Simulation summary

barium calcium phosphide (BaCa$_2$P$_2$) (P$\bar{3}$m1) was studied in diffusion Monte Carlo on cohesion (with LDA's fixed nodes, against r²SCAN+rVV10), where its DMC correction to E$_{coh}$ equals -0.27 eV/atom.
Within r²SCAN+DMFT at 600 K with U = 7.1 eV and a fixed double counting, paramagnetic, the Nd-Fe-Co compound Nd$_2$Fe$_{15}$Co$_2$ (R$\bar{3}$m) (u: 7.1, double counting: fixed, bands: r2scan, kelvin: 600) (remark: 4f levels left out; 4f moments left out) is found to have a PM-state E$_{gap}$ (DMFT) of 0.0 eV, a maximum persistent local moment μ$_{loc}$ (one Cartesian component, paramagnetic DMFT) of 1.71 Bohr magnetons and a maximum instantaneous local moment along a single axis (DMFT) of 2.34 Bohr magnetons.
Within DFT-r2SCAN, a (11$\bar{2}$0)-oriented surface of Zr-Al-Sn compound Zr$_5$AlSn$_3$ (P6$_3$/mcm) is found to have an E$_{surf}$ of 1.66 J/m².
BaSr2(PO4)2 (R-3m) was studied in r²SCAN0, where its calculated band gap equals 8.72 eV.
Within r²SCAN+rVV10, SrInBi2 (P4/mmm) is found to have a formation energy of -0.52 eV/atom.
Within DFT-r2SCAN, the Co-Ni-Be compound CoNi$_4$Be (P4/mmm) is found to have a net spin moment of 0.00 μB per atom.
Within DFT-r2SCAN, Al$_2$SbP(112) (I$\bar{4}$2d) is found to have an E$_{surf}$ of 0.95 J/m².
Within DFT-r2SCAN, lithium manganese oxide (Li$_2$Mn$_3$O$_7$) (P$\bar{1}$) is found to have a maximum local moment m$_{max}$ of 2.43 Bohr magnetons, a saturation magnetisation μ_0M_s of 0.00 T and a ferromagnetic stabilization energy relative to the lowest competing magnetic order of -7 meV per magnetic atom.
Within DFT-r2SCAN, iron lead silicide (Fe$_3$PbSi$_2$) (P6/mmm) is found to have a maximum local moment m$_{max}$ of 2.29 Bohr magnetons, a saturation magnetisation μ_0M_s of 0.00 T, a magnitude of the spin polarisation of the Fermi-level density of states of 0.00 % and a ferromagnetic stabilization energy relative to the lowest competing magnetic order of -48 meV per magnetic atom.
Within r²SCAN+rVV10, Hg$_3$Se$_2$S (Cc) is found to have a bulk modulus B$_0$ of 56 GPa.
ilmenite-type CuVO$_3$(0001) (R$\bar{3}$) was studied in DFT-r2SCAN, where its E$_{surf}$ equals 0.54 J/m².
cubic CdTe (F$\bar{4}$3m) was studied in HSEsol, where its net spin moment equals 0.00 μB per atom.
Within r²SCAN+rVV10, the Hf-Bi compound HfBi (Cmcm) is found to have a bulk modulus B$_0$ of 98 GPa.
Within DFT-r2SCAN, the Mg-Pd-Sn compound MgPd$_8$Sn$_2$ (Immm) is found to have a rigidity modulus of 44 GPa and an elastic modulus of 119 GPa.
Within DFT-r2SCAN, titanium aluminum carbide (Ti$_3$AlC$_4$) (Pm$\bar{3}$m) is found to have a mass density of 4.52 g/cm³, an E$_{hull}$ (compound itself excluded from the hull) of 233 meV atom⁻¹, a cohesive energy (E$_{coh}$) of 6.56 eV/atom and a DOS(E$_F$) of 0.35 per eV per atom.
The (130) surface of Ti2TaSn (Cmcm) was studied in DFT-r2SCAN, where its E$_{surf}$ equals 1.97 J/m².
Within OFR2, the Cr-Mn-Ga compound Cr$_2$Mn$_3$Ga (P4/mmm) is found to have a net spin moment of 0.00 μB per atom.
Cu2BeSnS4 (I-4) was studied in DFT-r2SCAN, where its formation energy equals -0.62 eV/atom.
Within derived from G₀W₀@HSE06, strontium aluminum nitride (Sr$_3$Al$_3$N$_5$) (P$\bar{1}$) is found to have a ΔE$_g$ (G₀W₀ − HSE06) of 0.70 eV.
O3-LiCrO$_2$ was studied in DFT-HSE06, where its calculated band gap equals 4.99 eV.
tetragonal Ca$_3$Mn$_2$O$_7$ was studied in r²SCAN+DMFT at 600 K, where its share of the density of states projected onto magnetic ions at the poorer gap edge in dynamical mean-field theory (0 if there is no gap or a wide band sets it) equals 63 %.
Within vdW-DF3-opt2, 1T-ZrSe$_2$ is found to have a net spin moment of 0.00 μB per atom.
the Mn-Ni compound MnNi$_5$ (Cmmm) was studied in PBEsol+DMFT at 600 K with a fixed double counting, where its share of the density of states projected onto magnetic ions at the poorer gap edge in dynamical mean-field theory (0 if there is no gap or a wide band sets it) equals 0.00 %.
Within DFT-r2SCAN, AlB2-type YB2 (P6/mmm) is found to have a formation energy of -0.64 eV/atom.